Computed values

*MoOF4 → *MoF4 + *O over Mo(110) by r²SCAN+rVV10//rev-vdW-DF2 (remark: the same calculation in rev-vdW-DF2 missed its lab check; the barrier may be too low, as DFT didn't follow the whole path; it probably has a faster way to split) → barrier height from the adsorbed reactant to the transition state 0.12 eV, Ea,app (from the gas-phase reactant) -4.07 eV
interstitial O in non-crystalline In-Ga oxide of metal ratio In:Ga = 2:1, peroxide site, bond lengths at q = 0: O(1)–Ga 1.86 Å, O(1)–In 2.17 Å, O(2)–In 2.22 and 2.52 Å by HISS (remark: a learned potential made the glass; not checked against measurements, and a related check on crystals missed; a single hole may be bound too weakly; one site in one model; includes a lasting rearrangement of the glass; a lower form of another sort isn't counted) → correlation energy U -1.29 eV